First-principles data

crystal & symmetry & method & formation energy from the elements [eV per atom] \\
\hline
La3Cu3Sb4 & I-43d & r2SCAN & -1.0 \\
Ba2CeCu4O8 & Cmmm & r2SCAN+U & -2.0 \\